Relaxed structures from a DFT study of Ga on Si's site next to Ga on Si's site in Si (Fd-3m)

They can include metastable forms and reference structures, such as a clean host or a free molecule. Learned potentials proposed many of the starting structures, and made any amorphous part.

A periodic cell (Ga2Si214, charge -2), relaxed in HSE06:
216
Lattice="16.3327 0 0 0 0 16.3327 0 -16.3327 0" pbc="T T T"
Si 0.676 -15.657 0.674
Si 6.128 -15.652 0.684
Si 11.568 -15.651 0.678
Si 3.4 -12.932 0.679
Si 8.848 -12.931 0.679
Si 14.289 -12.924 0.687
Si 0.681 -10.205 0.684
Si 6.125 -10.208 0.68
Si 11.569 -10.208 0.679
Si 3.402 -7.485 0.679
Si 8.849 -7.483 0.678
Si 14.292 -7.496 0.691
Si 0.681 -4.764 0.678
Si 6.125 -4.763 0.679
Si 11.575 -4.758 0.674
Si 3.409 -2.043 0.687
Si 8.836 -2.04 0.691
Si 14.292 -2.041 0.673
Si 4.762 -14.291 2.042
Si 10.209 -14.292 2.041
Si 15.652 -14.293 2.041
Si 2.041 -11.571 2.042
Si 7.486 -11.57 2.041
Si 12.93 -11.566 2.044
Si 15.652 -8.85 2.045
Si 4.763 -8.847 2.041
Si 10.209 -8.846 2.04
Si 2.041 -6.124 2.041
Si 7.487 -6.124 2.04
Si 12.93 -6.123 2.04
Si 4.767 -3.403 2.044
Si 10.21 -3.403 2.04
Si 15.652 -3.401 2.039
Si 2.04 -0.68 2.041
Si 7.482 -0.68 2.045
Si 12.931 -0.681 2.039
Si 3.401 -15.652 3.404
Si 8.843 -15.652 3.4
Si 14.292 -15.654 3.405
Si 0.681 -12.932 3.404
Si 6.124 -12.931 3.404
Si 11.569 -12.931 3.403
Si 3.402 -10.209 3.404
Si 8.848 -10.208 3.403
Si 14.291 -10.204 3.399
Si 0.681 -7.489 3.4
Si 6.125 -7.485 3.403
Si 11.569 -7.484 3.402
Si 3.402 -4.763 3.403
Si 8.849 -4.763 3.402
Si 14.291 -4.762 3.403
Si 0.679 -2.041 3.405
Si 6.128 -2.042 3.399
Si 11.57 -2.042 3.403
Si 2.035 -14.297 4.77
Si 7.485 -14.291 4.765
Si 12.929 -14.291 4.766
Si 4.761 -11.571 4.766
Si 10.208 -11.57 4.765
Si 15.651 -11.558 4.753
Si 2.041 -8.847 4.765
Si 7.486 -8.847 4.764
Si 12.93 -8.85 4.76
Si 4.762 -6.124 4.765
Si 10.21 -6.123 4.765
Si 15.654 -6.131 4.757
Si 2.042 -3.403 4.766
Si 7.483 -3.403 4.76
Si 12.935 -3.398 4.77
Si 4.774 -0.682 4.753
Si 10.201 -0.679 4.757
Si 15.651 -0.681 4.771
Si 0.678 -15.655 6.139
Si 6.124 -15.652 6.126
Si 11.564 -15.661 6.12
Si 3.399 -12.933 6.128
Si 8.848 -12.932 6.127
Si 14.298 -12.914 6.109
Si 0.681 -10.209 6.126
Si 6.124 -10.209 6.125
Si 11.569 -10.208 6.126
Si 3.4 -7.484 6.127
Si 8.848 -7.485 6.125
Si 14.289 -7.492 6.118
Si 0.672 -4.769 6.12
Si 6.124 -4.763 6.126
Si 11.57 -4.762 6.128
Si 3.418 -2.035 6.109
Si 8.841 -2.043 6.118
Si 14.293 -2.04 6.14
Si 4.757 -14.297 7.492
Si 10.211 -14.292 7.487
Si 15.628 -14.279 7.473
Si 2.035 -11.575 7.492
Si 7.485 -11.571 7.486
Si 12.929 -11.571 7.485
Si 4.762 -8.847 7.486
Si 10.209 -8.846 7.486
Si 15.652 -8.846 7.487
Si 2.04 -6.121 7.487
Si 7.486 -6.124 7.486
Si 12.939 -6.13 7.481
Si 4.762 -3.403 7.485
Si 10.203 -3.394 7.481
Si 15.667 -3.407 7.49
Si 2.054 -0.705 7.473
Si 7.487 -0.68 7.487
Si 12.925 -0.666 7.49
Si 3.389 -15.655 8.849
Si 14.287 -15.632 8.826
Si 0.678 -12.944 8.849
Si 6.124 -12.932 8.847
Si 3.401 -10.209 8.847
Si 8.843 -10.205 8.846
Si 14.292 -10.21 8.848
Si 6.128 -7.489 8.846
Si 11.568 -7.484 8.846
Si 8.849 -4.764 8.846
Si 14.276 -4.759 8.842
Si 11.573 -2.057 8.842
Si 0.701 -2.045 8.826
Si 6.123 -2.041 8.848
Si 8.853 -15.657 8.852
Si 11.564 -12.925 8.855
Si 0.676 -7.479 8.852
Si 3.408 -4.768 8.855
Si 2.054 -14.279 10.232
Si 7.487 -14.293 10.208
Si 12.925 -14.295 10.193
Si 4.774 -11.558 10.209
Si 10.201 -11.563 10.206
Si 15.651 -11.576 10.209
Si 7.482 -8.85 10.208
Si 2.04 -8.846 10.208
Si 12.931 -8.845 10.208
Si 4.77 -6.131 10.206
Si 10.192 -6.14 10.214
Si 15.65 -6.109 10.21
Si 2.037 -3.407 10.193
Si 7.488 -3.401 10.208
Si 12.91 -3.423 10.204
Si 4.756 -0.681 10.209
Si 10.224 -0.682 10.21
Ga 15.662 -0.671 10.198
Si 11.557 -4.776 11.545
Si 6.123 -15.654 11.568
Si 0.701 -15.632 11.573
Si 11.573 -15.647 11.584
Si 3.418 -12.914 11.562
Si 8.841 -12.924 11.571
Si 14.293 -12.946 11.567
Si 0.679 -10.21 11.568
Si 6.128 -10.204 11.569
Si 11.57 -10.209 11.569
Si 3.409 -7.492 11.571
Si 8.836 -7.496 11.568
Si 14.292 -7.478 11.568
Si 0.685 -4.759 11.584
Si 6.124 -4.762 11.569
Ga 14.281 -2.051 11.579
Si 3.387 -2.04 11.567
Si 8.854 -2.041 11.568
Si 4.762 -14.291 12.931
Si 10.203 -14.286 12.921
Si 15.667 -14.295 12.935
Si 2.042 -11.571 12.931
Si 7.483 -11.566 12.93
Si 12.935 -11.576 12.925
Si 4.767 -8.85 12.93
Si 10.21 -8.846 12.93
Si 15.652 -8.845 12.928
Si 2.046 -6.13 12.921
Si 7.487 -6.123 12.93
Si 12.933 -6.111 12.927
Si 4.757 -3.398 12.925
Si 10.222 -3.4 12.927
Si 2.037 -0.666 12.935
Si 7.488 -0.681 12.928
Si 15.656 -3.423 12.95
Si 12.91 -0.677 12.95
Si 3.408 -15.661 14.296
Si 8.849 -15.651 14.292
Si 14.276 -15.647 14.287
Si 0.672 -12.925 14.296
Si 6.124 -12.931 14.29
Si 11.57 -12.933 14.29
Si 3.402 -10.208 14.29
Si 8.849 -10.208 14.291
Si 14.291 -10.209 14.29
Si 0.681 -7.484 14.292
Si 6.125 -7.484 14.291
Si 11.575 -7.48 14.285
Si 3.399 -4.762 14.29
Si 8.853 -4.758 14.285
Si 14.315 -4.776 14.303
Si 0.685 -2.057 14.287
Si 6.124 -2.042 14.29
Si 11.557 -2.017 14.303
Si 2.04 -14.292 15.649
Si 10.21 -11.57 15.65
Si 4.762 -6.123 15.65
Si 10.211 -6.121 15.649
Si 12.933 -3.4 15.638
Si 15.65 -0.682 15.636
Si 7.486 -14.292 15.651
Si 12.939 -14.286 15.657
Si 4.763 -11.57 15.651
Si 15.654 -11.563 15.659
Si 2.041 -8.846 15.651
Si 7.487 -8.846 15.651
Si 12.93 -8.846 15.65
Si 15.646 -6.14 15.668
Si 2.046 -3.394 15.657
Si 7.487 -3.403 15.65
Si 4.77 -0.679 15.658
Si 10.192 -0.687 15.668

A periodic cell (Ga2Si214), relaxed in HSE06:
216
Lattice="16.3327 0 0 0 0 16.3327 0 -16.3327 0" pbc="T T T"
Si 0.682 -15.651 0.68
Si 11.574 -15.653 0.672
Si 6.135 -15.648 0.684
Si 3.407 -12.925 0.683
Si 8.85 -12.93 0.677
Si 14.292 -12.935 0.672
Si 0.682 -10.207 0.681
Si 6.126 -10.206 0.682
Si 11.569 -10.211 0.677
Si 3.402 -7.482 0.688
Si 8.845 -7.487 0.682
Si 14.287 -7.496 0.684
Si 0.68 -4.765 0.684
Si 6.121 -4.763 0.688
Si 11.564 -4.768 0.683
Si 3.404 -2.041 0.684
Si 8.846 -2.043 0.682
Si 14.29 -2.043 0.68
Si 4.769 -14.287 2.039
Si 10.211 -14.292 2.034
Si 15.653 -14.289 2.038
Si 2.045 -11.559 2.038
Si 7.488 -11.568 2.04
Si 12.931 -11.572 2.034
Si 4.764 -8.844 2.045
Si 10.207 -8.849 2.04
Si 15.651 -8.848 2.04
Si 2.04 -6.12 2.05
Si 7.483 -6.125 2.045
Si 12.926 -6.13 2.039
Si 4.759 -3.401 2.05
Si 10.198 -3.406 2.038
Si 15.651 -3.404 2.042
Si 2.043 -0.679 2.042
Si 7.487 -0.68 2.04
Si 12.928 -0.681 2.038
Si 3.405 -15.646 3.397
Si 8.844 -15.648 3.393
Si 14.289 -15.65 3.398
Si 0.68 -12.915 3.388
Si 6.125 -12.925 3.402
Si 11.568 -12.929 3.396
Si 3.402 -10.2 3.406
Si 8.845 -10.206 3.402
Si 14.287 -10.205 3.393
Si 0.678 -7.487 3.402
Si 6.12 -7.481 3.408
Si 11.564 -7.486 3.402
Si 3.393 -4.754 3.417
Si 8.839 -4.763 3.406
Si 14.285 -4.766 3.397
Si 0.677 -2.038 3.401
Si 6.126 -2.039 3.402
Si 11.554 -2.041 3.388
Si 2.045 -14.268 4.741
Si 15.653 -11.554 4.749
Si 12.907 -3.406 4.741
Si 10.193 -0.681 4.749
Si 7.488 -14.287 4.758
Si 12.927 -14.288 4.758
Si 4.764 -11.562 4.763
Si 10.208 -11.569 4.759
Si 2.04 -8.839 4.768
Si 7.483 -8.844 4.763
Si 12.926 -8.849 4.758
Si 4.757 -6.118 4.77
Si 10.201 -6.125 4.763
Si 15.644 -6.13 4.758
Si 2.028 -3.389 4.78
Si 7.478 -3.401 4.768
Si 4.769 -0.672 4.758
Si 15.65 -0.678 4.759
Si 0.678 -15.616 6.089
Si 6.13 -15.646 6.122
Si 11.546 -15.649 6.102
Si 3.405 -12.924 6.122
Si 8.845 -12.925 6.121
Si 14.288 -12.907 6.102
Si 0.68 -10.205 6.123
Si 6.121 -10.2 6.125
Si 11.564 -10.206 6.121
Si 3.393 -7.472 6.134
Si 8.839 -7.482 6.125
Si 14.285 -7.491 6.122
Si 0.657 -4.761 6.127
Si 6.111 -4.754 6.134
Si 11.563 -4.766 6.122
Si 3.4 -2.018 6.127
Si 8.844 -2.041 6.123
Si 14.255 -2.039 6.089
Si 15.654 -14.255 7.449
Si 12.894 -0.682 7.449
Si 4.787 -14.268 7.482
Si 10.202 -14.289 7.48
Si 2.044 -11.565 7.484
Si 7.489 -11.559 7.482
Si 12.928 -11.563 7.48
Si 10.198 -8.85 7.482
Si 4.759 -8.839 7.487
Si 15.651 -8.847 7.485
Si 2.028 -6.108 7.499
Si 7.478 -6.12 7.487
Si 12.907 -6.148 7.482
Si 4.747 -3.389 7.499
Si 10.204 -3.405 7.484
Si 15.545 -3.428 7.46
Si 7.486 -0.679 7.485
Si 2.067 -0.573 7.46
Ga 0.883 -2.244 8.644
Si 14.266 -15.627 8.74
Si 8.847 -15.651 8.845
Si 3.438 -15.616 8.849
Si 0.683 -12.926 8.844
Si 6.139 -12.915 8.847
Si 11.564 -12.925 8.838
Si 3.404 -10.205 8.847
Si 8.846 -10.207 8.846
Si 14.29 -10.208 8.845
Si 6.126 -7.487 8.849
Si 11.554 -7.5 8.847
Si 8.844 -4.765 8.847
Si 14.255 -4.799 8.849
Si 11.565 -2.044 8.844
Si 0.677 -7.487 8.85
Si 3.4 -4.761 8.87
Si 6.126 -2.038 8.85
Si 2.078 -14.255 10.206
Si 7.489 -14.289 10.207
Si 12.932 -14.293 10.185
Si 4.779 -11.554 10.208
Si 10.207 -11.568 10.205
Si 15.656 -11.568 10.204
Si 12.928 -8.85 10.207
Si 2.043 -8.847 10.209
Si 7.487 -8.848 10.209
Si 4.769 -6.13 10.216
Si 10.193 -6.14 10.208
Si 15.65 -6.129 10.21
Si 7.486 -3.404 10.209
Si 12.894 -3.439 10.206
Si 4.768 -0.678 10.21
Si 10.207 -0.684 10.204
Si 2.067 -3.428 10.315
Ga 15.449 -0.477 10.411
Si 11.586 -15.665 11.556
Si 0.788 -15.627 11.594
Si 6.129 -15.65 11.571
Si 3.426 -12.907 11.572
Si 8.855 -12.935 11.568
Si 14.304 -12.946 11.556
Si 0.682 -10.208 11.57
Si 6.135 -10.205 11.573
Si 11.574 -10.216 11.568
Si 3.405 -7.491 11.575
Si 8.844 -7.496 11.573
Si 14.289 -7.49 11.571
Si 0.678 -4.799 11.605
Si 6.13 -4.766 11.575
Si 11.546 -4.787 11.572
Si 14.266 -2.149 11.594
Si 3.438 -2.039 11.605
Si 8.847 -2.043 11.57
Si 4.77 -14.288 12.933
Si 10.222 -14.3 12.921
Si 15.675 -14.293 12.928
Si 2.048 -11.563 12.932
Si 7.494 -11.572 12.929
Si 12.939 -11.583 12.921
Si 10.211 -8.855 12.929
Si 15.653 -8.85 12.932
Si 4.769 -8.849 12.934
Si 7.488 -6.13 12.934
Si 12.927 -6.131 12.933
Si 10.202 -3.409 12.932
Si 7.489 -0.681 12.932
Si 12.932 -0.704 12.928
Si 2.045 -6.148 12.953
Si 4.787 -3.406 12.953
Si 15.654 -3.439 12.966
Si 2.078 -0.682 12.966
Si 8.855 -15.653 14.286
Si 14.304 -15.665 14.274
Si 3.426 -15.649 14.314
Si 0.689 -12.925 14.296
Si 6.132 -12.929 14.292
Si 11.576 -12.937 14.284
Si 3.407 -10.206 14.296
Si 8.85 -10.211 14.291
Si 14.292 -10.216 14.286
Si 0.68 -7.5 14.306
Si 6.125 -7.486 14.296
Si 11.568 -7.493 14.292
Si 3.405 -4.766 14.297
Si 8.845 -4.768 14.296
Si 14.288 -4.787 14.314
Si 11.564 -2.05 14.296
Si 0.683 -2.044 14.295
Si 6.139 -2.041 14.306
Si 7.494 -14.292 15.649
Si 12.939 -14.3 15.638
Si 10.213 -11.574 15.647
Si 12.931 -8.855 15.649
Si 2.048 -14.289 15.658
Si 4.769 -11.569 15.652
Si 15.655 -11.568 15.653
Si 2.045 -8.85 15.662
Si 7.488 -8.849 15.653
Si 4.764 -6.125 15.659
Si 10.208 -6.13 15.652
Si 15.652 -6.14 15.667
Si 2.044 -3.405 15.656
Si 7.489 -3.406 15.662
Si 12.928 -3.409 15.658
Si 4.778 -0.681 15.667
Si 10.207 -0.683 15.653
Si 15.656 -0.684 15.653

A periodic cell (Ga2Si214, charge -2), relaxed in HSE06:
216
Lattice="16.3327 0 0 0 0 16.3327 0 -16.3327 0" pbc="T T T"
Si 0.68 -15.653 0.678
Si 6.128 -15.652 0.683
Si 11.571 -15.652 0.679
Si 3.402 -12.931 0.68
Si 8.848 -12.931 0.679
Si 14.291 -12.932 0.679
Si 0.681 -10.204 0.684
Si 6.124 -10.208 0.68
Si 11.57 -10.209 0.679
Si 3.403 -7.484 0.68
Si 8.847 -7.485 0.68
Si 14.291 -7.489 0.683
Si 0.681 -4.762 0.679
Si 6.123 -4.763 0.68
Si 11.57 -4.763 0.68
Si 3.401 -2.042 0.679
Si 8.843 -2.042 0.684
Si 14.293 -2.041 0.678
Si 4.763 -14.292 2.042
Si 10.21 -14.291 2.041
Si 15.652 -14.292 2.042
Si 2.042 -11.565 2.038
Si 7.486 -11.57 2.041
Si 12.93 -11.571 2.041
Si 15.652 -8.85 2.037
Si 4.763 -8.846 2.042
Si 10.209 -8.847 2.041
Si 2.042 -6.123 2.042
Si 7.485 -6.124 2.042
Si 12.931 -6.124 2.041
Si 4.762 -3.403 2.042
Si 10.205 -3.403 2.038
Si 15.653 -3.401 2.043
Si 2.04 -0.681 2.043
Si 7.489 -0.68 2.037
Si 12.932 -0.68 2.042
Si 3.403 -15.651 3.404
Si 8.844 -15.652 3.399
Si 14.296 -15.657 3.409
Si 0.682 -12.923 3.396
Si 6.124 -12.931 3.403
Si 11.571 -12.932 3.404
Si 3.403 -10.207 3.404
Si 8.847 -10.208 3.403
Si 14.291 -10.205 3.399
Si 0.68 -7.496 3.391
Si 6.122 -7.483 3.405
Si 11.57 -7.485 3.403
Si 3.397 -4.757 3.409
Si 8.847 -4.763 3.404
Si 14.291 -4.764 3.404
Si 0.68 -2.04 3.41
Si 6.135 -2.04 3.392
Si 11.563 -2.043 3.396
Si 15.659 -6.141 4.747
Si 4.78 -0.687 4.747
Si 2.033 -14.286 4.758
Si 7.486 -14.292 4.764
Si 12.931 -14.292 4.767
Si 4.762 -11.57 4.765
Si 10.209 -11.57 4.764
Si 15.651 -11.563 4.757
Si 2.042 -8.845 4.765
Si 7.485 -8.846 4.764
Si 12.931 -8.846 4.764
Si 4.76 -6.121 4.767
Si 10.21 -6.122 4.765
Si 2.039 -3.4 4.777
Si 7.485 -3.403 4.765
Si 12.926 -3.394 4.758
Si 10.202 -0.679 4.757
Si 15.654 -0.682 4.779
Si 6.123 -15.652 6.124
Si 11.564 -15.661 6.119
Si 0.696 -15.647 6.128
Si 3.402 -12.933 6.125
Si 8.847 -12.931 6.125
Si 14.3 -12.925 6.12
Si 0.681 -10.209 6.126
Si 6.123 -10.207 6.124
Si 11.57 -10.208 6.125
Si 3.397 -7.479 6.13
Si 8.847 -7.484 6.124
Si 14.291 -7.484 6.124
Si 0.656 -4.776 6.112
Si 6.118 -4.757 6.13
Si 11.573 -4.762 6.125
Si 14.287 -2.056 6.128
Si 3.415 -2.017 6.112
Si 8.848 -2.042 6.126
Si 4.769 -14.286 7.494
Si 10.21 -14.29 7.485
Si 15.637 -14.295 7.48
Si 2.037 -11.576 7.49
Si 7.489 -11.565 7.485
Si 12.93 -11.571 7.485
Si 4.762 -8.846 7.485
Si 10.205 -8.849 7.485
Si 15.653 -8.845 7.487
Si 2.039 -6.11 7.488
Si 7.485 -6.123 7.485
Si 12.925 -6.13 7.494
Si 4.75 -3.4 7.488
Si 10.215 -3.398 7.49
Si 15.649 -3.423 7.465
Si 2.062 -0.676 7.465
Si 7.484 -0.681 7.487
Si 12.934 -0.665 7.48
Si 8.849 -15.653 8.847
Si 3.399 -15.647 8.831
Si 14.271 -15.631 8.842
Si 0.679 -12.946 8.848
Si 6.131 -12.923 8.845
Si 3.401 -10.209 8.846
Si 8.843 -10.204 8.846
Si 14.293 -10.21 8.847
Si 0.68 -7.478 8.847
Si 6.135 -7.496 8.848
Si 11.563 -7.492 8.845
Si 8.848 -4.762 8.846
Si 14.287 -4.759 8.831
Ga 0.691 -2.051 8.837
Si 6.118 -2.04 8.847
Si 11.585 -2.04 8.848
Si 11.553 -12.914 8.853
Si 3.415 -4.776 8.87
Si 2.046 -14.295 10.222
Si 7.485 -14.292 10.208
Si 12.918 -14.279 10.183
Si 4.77 -11.563 10.209
Si 10.197 -11.558 10.206
Si 15.653 -11.576 10.206
Si 7.489 -8.85 10.208
Si 2.04 -8.845 10.207
Si 12.932 -8.846 10.208
Si 4.78 -6.14 10.201
Si 10.202 -6.131 10.209
Si 15.654 -6.109 10.206
Si 2.062 -3.423 10.212
Si 7.484 -3.401 10.207
Si 12.934 -3.407 10.222
Si 4.748 -0.682 10.206
Si 10.215 -0.681 10.206
Ga 15.642 -0.671 10.217
Si 6.118 -15.657 11.564
Si 11.583 -15.655 11.566
Si 0.684 -15.632 11.589
Si 3.407 -12.925 11.56
Si 8.848 -12.932 11.569
Si 14.294 -12.944 11.566
Si 0.68 -10.21 11.567
Si 6.128 -10.205 11.569
Si 11.571 -10.209 11.569
Si 3.403 -7.484 11.569
Si 8.844 -7.489 11.569
Si 14.296 -7.479 11.564
Si 0.696 -4.759 11.573
Si 6.123 -4.764 11.569
Si 11.564 -4.768 11.56
Si 3.399 -2.056 11.573
Si 8.849 -2.041 11.567
Si 14.271 -2.046 11.589
Si 4.761 -14.292 12.928
Si 10.215 -14.297 12.923
Si 15.677 -14.278 12.942
Si 2.042 -11.571 12.93
Si 7.486 -11.571 12.929
Si 12.936 -11.575 12.923
Si 4.763 -8.846 12.929
Si 10.21 -8.847 12.929
Si 15.652 -8.846 12.928
Si 2.033 -6.13 12.934
Si 7.486 -6.124 12.929
Si 12.931 -6.121 12.928
Si 4.769 -3.394 12.934
Si 10.21 -3.403 12.93
Si 15.637 -3.407 12.925
Si 2.046 -0.665 12.925
Si 7.485 -0.68 12.928
Si 12.918 -0.705 12.942
Si 3.407 -15.66 14.296
Si 8.848 -15.652 14.289
Si 14.294 -15.655 14.276
Si 0.674 -12.914 14.307
Si 6.123 -12.932 14.289
Si 11.573 -12.933 14.287
Si 3.402 -10.208 14.29
Si 8.848 -10.209 14.29
Si 14.291 -10.209 14.289
Si 0.682 -7.492 14.297
Si 6.124 -7.485 14.29
Si 11.571 -7.484 14.288
Si 3.402 -4.762 14.287
Si 8.847 -4.763 14.29
Si 14.3 -4.768 14.296
Si 0.679 -2.04 14.275
Si 6.131 -2.043 14.297
Si 11.553 -2.035 14.307
Si 2.042 -14.29 15.65
Si 7.486 -14.291 15.65
Si 12.936 -14.297 15.645
Si 10.211 -11.571 15.649
Si 12.93 -8.847 15.65
Si 2.037 -3.398 15.645
Si 12.93 -3.403 15.65
Si 15.653 -0.681 15.644
Si 4.763 -11.57 15.651
Si 15.653 -11.558 15.662
Si 2.042 -8.849 15.655
Si 7.486 -8.847 15.651
Si 4.762 -6.123 15.65
Si 10.209 -6.124 15.65
Si 15.651 -6.131 15.658
Si 7.489 -3.403 15.655
Si 4.77 -0.679 15.658
Si 10.197 -0.681 15.662
